DFT results

C15H14Cl2 [P-1] by r2SCAN+rVV10 -> ⟨V_Bader⟩(C) 10.3 Å^3, ⟨V_Bader⟩(H) 6.7 Å^3, ⟨V_Bader⟩(Cl) 30.5 Å^3
K2NbSi6O15 [P-1, triclinic] by r2SCAN -> ⟨V_Bader⟩(K) 20.8 Å^3, ⟨V_Bader⟩(Nb) 10.5 Å^3, ⟨V_Bader⟩(Si) 2.8 Å^3, ⟨V_Bader⟩(O) 17.2 Å^3
NiFeV4O12 [C2, monoclinic] by r2SCAN+U -> ⟨V_Bader⟩(Ni) 8.9 Å^3, ⟨V_Bader⟩(Fe) 9.3 Å^3, ⟨V_Bader⟩(V) 7.4 Å^3, ⟨V_Bader⟩(O) 15.7 Å^3
CsTl2SbCl6 [R3, rhombohedral] by r2SCAN+rVV10 -> ⟨V_Bader⟩(Cs) 38.0 Å^3, ⟨V_Bader⟩(Tl) 34.4 Å^3, ⟨V_Bader⟩(Sb) 20.1 Å^3, ⟨V_Bader⟩(Cl) 34.4 Å^3
SrRhIrGe2 [P4/nmm, tetragonal] by r2SCAN -> ⟨V_Bader⟩(Sr) 17.0 Å^3, ⟨V_Bader⟩(Rh) 20.1 Å^3, ⟨V_Bader⟩(Ir) 24.4 Å^3, ⟨V_Bader⟩(Ge) 16.2 Å^3
molybdenum iron boride [P4/mbm, tetragonal] by r2SCAN -> ⟨V_Bader⟩(Mo) 12.5 Å^3, ⟨V_Bader⟩(Fe) 10.2 Å^3, ⟨V_Bader⟩(B) 8.7 Å^3
C8H6Br3NO [Pca2_1, orthorhombic] by r2SCAN+rVV10 -> ⟨V_Bader⟩(C) 10.2 Å^3, ⟨V_Bader⟩(H) 6.1 Å^3, ⟨V_Bader⟩(O) 16.9 Å^3, ⟨V_Bader⟩(N) 14.1 Å^3, ⟨V_Bader⟩(Br) 34.7 Å^3
Y2AgBi4 [P-4m2, tetragonal] by r2SCAN+rVV10 -> ⟨V_Bader⟩(Y) 17.7 Å^3, ⟨V_Bader⟩(Ag) 23.4 Å^3, ⟨V_Bader⟩(Bi) 35.0 Å^3
Li3MnV2Se6 [C2/m, monoclinic] by r2SCAN -> ⟨V_Bader⟩(Li) 3.8 Å^3, ⟨V_Bader⟩(Mn) 11.2 Å^3, ⟨V_Bader⟩(V) 10.6 Å^3, ⟨V_Bader⟩(Se) 30.1 Å^3
Y5ZrRh6 [Immm, orthorhombic] by r2SCAN -> ⟨V_Bader⟩(Y) 14.5 Å^3, ⟨V_Bader⟩(Zr) 13.9 Å^3, ⟨V_Bader⟩(Rh) 24.8 Å^3
Sc8FeSn2 [Immm, orthorhombic] by r2SCAN -> ⟨V_Bader⟩(Sc) 15.1 Å^3, ⟨V_Bader⟩(Fe) 36.6 Å^3, ⟨V_Bader⟩(Sn) 42.1 Å^3
Y2Ni5Si4 [Fmmm, orthorhombic] by r2SCAN -> ⟨V_Bader⟩(Y) 14.9 Å^3, ⟨V_Bader⟩(Ni) 14.7 Å^3, ⟨V_Bader⟩(Si) 14.4 Å^3
Re3N [P-6m2, hexagonal] by r2SCAN -> ⟨V_Bader⟩(Re) 13.5 Å^3, ⟨V_Bader⟩(N) 8.2 Å^3
Sr2AmOsO6 [P2_1/c, monoclinic] by r2SCAN -> ⟨V_Bader⟩(Sr) 16.6 Å^3, ⟨V_Bader⟩(Am) 16.5 Å^3, ⟨V_Bader⟩(Os) 11.0 Å^3, ⟨V_Bader⟩(O) 13.6 Å^3
LiPaSe3 [C2/c] by r2SCAN+rVV10 -> ⟨V_Bader⟩(Li) 4.1 Å^3, ⟨V_Bader⟩(Pa) 19.8 Å^3, ⟨V_Bader⟩(Se) 37.2 Å^3
SbOCl [P21/c] by r2SCAN -> ⟨V_Bader⟩(Sb) 22.5 Å^3, ⟨V_Bader⟩(O) 14.6 Å^3, ⟨V_Bader⟩(Cl) 31.8 Å^3